Computed values

| formula | symmetry | system | functional | remark | result |
|---|---|---|---|---|---|
| Na2H6SeSO10 | P1 | - | PBEsol | doubtful | orientationally averaged effective hole mass (harmonic average) 7.819 mₑ |
| monoclinic ordered HfSe₁.₇₅Te₀.₂₅ | Cm, #8 | - | optB88-vdW | - | orientationally averaged effective hole mass (harmonic average) 0.250 mₑ |
| InGaAlP3 | Cm | -1% uniaxial strain along [010] | PBEsol | - | orientationally averaged effective hole mass (harmonic average) 0.246 mₑ; strain energy per atom 0.810 meV atom⁻¹; applied uniaxial stress (σ > 0 for tension) -1.157 GPa |
| rhombohedral K₄PbCSe | R3m, #160 | - | PBE+D3(BJ) | doubtful | orientationally averaged effective hole mass (harmonic average) 3.982 mₑ |
| orthorhombic HfSnO₄ | P2₁2₁2, #18 | - | r²SCAN | doubtful | orientationally averaged effective hole mass (harmonic average) 2.342 mₑ |
| rhombohedral Li₂TaNbO₆ | R3̄, #148 | +4.5% biaxial strain in the (0001) plane | LDA | doubtful | orientationally averaged effective hole mass (harmonic average) 1.981 mₑ |
| orthorhombic Na₄AgF₃Br₂ | Immm, #71 | - | r²SCAN | doubtful | orientationally averaged effective hole mass (harmonic average) 0.906 mₑ |
| rhombohedral Cs₂TeBr₃I₃ | R3m, #160 | - | PBE | doubtful | orientationally averaged effective hole mass (harmonic average) 1.401 mₑ |